First-principles data

Task: estimate the RPA@r²SCAN result for gallium(II) oxide (GaO) [#216].
Answer: E − E(Immm) 691.5 meV per atom

Q: What does PET-MAD-S 1.6 (machine-learned potential) give for CaO2 [Cmcm]?
A: The E − E(Immm) is 46.85 meV per atom.